Calculated properties

r2SCAN meta-GGA predicts that Mg2AlSi2 (space group P-3m1) has a mean atomic volume of 19 Å^3/atom.
r2SCAN meta-GGA predicts that Sr4Ag2HgCd3V6O24 (space group C2/c) has a mean atomic volume of 14 Å^3/atom.
r2SCAN+rVV10 predicts that ScBr2Cl(100) surface (space group C2/m) has a specific surface energy of 0.1 J m-2.
Boltzmann equation in PET-OMat, on a structure that the potential relaxed and DFT didn't predicts that Ni3Ba4O9 (space group P321) (temperature: 300) has an average lattice thermal conductivity at 300 K from the Boltzmann transport equation with a machine-learned potential of 1.17 W/(m K), a phonon thermal conductivity in the direction of highest conductivity at 300 K from Boltzmann transport calculations with an ML potential of 1.64 W/(m K), a phonon thermal conductivity κph in the direction where it is lowest, from the Boltzmann equation with an ML potential at 300 K of 0.94 W/(m K), a highest-to-lowest directional ratio of lattice thermal conductivity κl at 300 K obtained by solving the BTE with a machine learning potential (MLP) of 1.74, an isotopically pure mean κL at 300 K (MLIP, BTE) of 1.18 W/(m K) and a mode-averaged relative phonon linewidth ⟨Γ/ω⟩ (MLFF + BTE, 300 K) of 7.58 %.
r2SCAN+rVV10 gives CsNaY3O2F9(221) surface (space group P1) a specific surface energy of 0.6 J m-2.
perturbation theory (r2SCAN) predicts that AlBa3N3 (space group P21/c) (temperature: 900, bands: hse06, carriers: holes, doping: 19) has a high-frequency dielectric constant used as input to AMSET of 7.1.
HSE06 hybrid DFT gives In4ZnHgIr2 (space group P42/m) a calculated minimum vertical gap between the valence and conduction bands of 0.83 eV, a ρ of 10.60 g/cc and a ΔE vs. competing phases of -46 meV atom⁻¹.
r2SCAN+rVV10 predicts that ScCsP2S6 (space group P312) has a rigidity modulus of 9 GPa and a Young's modulus (Y) of 25 GPa.
the Bethe-Salpeter equation for an X-ray absorption spectrum (on r2SCAN's bands) predicts that NF7C (space group R3m) has a X-ray absorption cross section at the first maximum of the nitrogen K edge from the Bethe–Salpeter equation of 25.7 Mb.
r2SCAN with independent particles and HSE06's gap, where absorption reaches 1 per μm predicts that MgGa(CN2)2(OH) (space group P1) (gap: HSE06, wavelength: 589, thickness: 500) (remark: by direct transitions alone, 0.41 eV above the indirect gap) has an E(α = 1 μm⁻¹) of 4.57 eV.
r2SCAN with the coupling to phonons predicts that Nb5P3 (space group I4/mcm) (spin-orbit: if heavy) has a Sommerfeld coefficient γ (r2SCAN, SOC-corrected where applicable) of 24.82 mJ/(mol K²).
perturbation theory (r2SCAN) predicts that AgTe4 (space group C2) (temperature: 600, bands: hse06, carriers: electrons, doping: 19) has a high-frequency dielectric constant used as input to AMSET of 26.1.
G₀W₀@r2SCAN predicts that SnCaSr2BaSeS4 (space group P1) (start: r²SCAN) has a minimum over k of Ec(k) − Ev(k) in r2SCAN-based G0W0 of 2.75 eV and a r2SCAN-based G0W0 direct–fundamental gap difference of 0.00 eV.
r2SCAN meta-GGA predicts that ThMgAsN (space group P3m1) has an E_form of -1.4 eV atom⁻¹.
r2SCAN meta-GGA gives CoRhGa6 (space group Cmmm) an incompressibility of 112 GPa.
DFT (PBEsol) predicts that CoMnP8 (space group C2/c) has a ρ of 4.19 g/cc, a ΔE vs. competing phases of 43 meV atom⁻¹ and an electronic DOS g(EF) of 0.03 per eV per atom.
r2SCAN meta-GGA gives MoBO3 (space group R-3c) a mean atomic volume of 10 Å^3/atom.
r2SCAN meta-GGA predicts that Pd3Se2 (space group R32) has a r2SCAN λ⟨ω²⟩ with spin-orbit correction where applied of 75 meV² and a r2SCAN logarithmically averaged phonon energy ħω_log, with the spin-orbit coupling correction if any of 14.4 meV.
HSE06 hybrid DFT gives ZnBeGe2As4 (space group I-42m) a calculated VBM–CBM gap of 0.5 eV.
r2SCAN meta-GGA predicts that Ra3Sc2IrO9 (space group P-3m1) has a rigidity modulus of 61 GPa and a Young's modulus (Y) of 156 GPa.
r2SCAN+rVV10 predicts that BiZn2Sb3 (space group P41) (remark: with spin-orbit coupling) has a ΔE vs. competing phases of 55 meV atom⁻¹.
r2SCAN meta-GGA gives Chevrel phase Mo6CaS8 a magnetic moment of 0.0 μB/atom.
Slack's formula on r2SCAN's elastic constants gives Nd2PdPtO5 (space group P41) a phonon thermal conductivity at T = 300 K (Slack model) of 2.0 W/(m K).
r2SCAN+rVV10 predicts that MoCrSe2S2 (space group P-6m2) has a magnetic moment of 0.0 μB/atom.